Simulation summary

Within r2SCAN+rVV10, MoO2Cl2 adsorbed on a full inhibitor layer of ethanethiol (bound by EtSH → C2H5S* + ½ H2; 5.0 per nm²) on clean (100) surface of TiN (1.78 nm² of surface per supercell) is found to have a shortest distance from the molecule's Mo to an inhibitor's H of 3.21 Å, a height of the precursor's Mo above the undisturbed layer's top heavy atom of 2.8 Å and a net Bader charge of the adsorbed molecule of -0.17 e.
Within r2SCAN+rVV10, tricarbonyl(cycloheptatriene)molybdenum adsorbed on a full inhibitor layer of aniline (bound by aniline + OH* → C6H6N* + H2O; 4.5 per nm²) on a-Al2O3 slab with 7.2 surface OH per nm² (1.11 nm² of surface per supercell) (remark: one patch of a glass that a learned potential made; the slab has a lower form) is found to have a shortest distance from the molecule's Mo to an inhibitor's H of 3.24 Å, a height of the precursor's Mo above the undisturbed layer's top heavy atom of 3.3 Å and a net Bader charge of the adsorbed molecule of -0.01 e.
MoCl5 adsorbed on a full inhibitor layer of butylamine (bound by BuNH2 → C4H10N* + ½ H2; 6.1 per nm²) on bare W(110) surface (1.48 nm² of surface per supercell) was studied in r2SCAN+rVV10 (remark: the adsorbed precursor is ionized, so this holds only at about one per cell), where its shortest distance from the molecule's Mo to an inhibitor's H equals 2.99 Å, its height of the precursor's Mo above the undisturbed layer's top heavy atom equals 3.0 Å and its net Bader charge of the adsorbed molecule equals -0.66 e.